Calculated properties

Within HSE06@PBE, rutile MgF$_{2}$ (P4$_{2}$/mnm) (-1% biaxial strain in the (001) plane) is found to have a computed min. direct gap of 9.170 eV. When unstrained MgF2 (P42/mnm) is measured, the band gap is 12.2 eV.
monoclinic ZrSSe (C2/m) was studied in optB86b-vdW, where its computed min. direct gap equals 0.492 eV.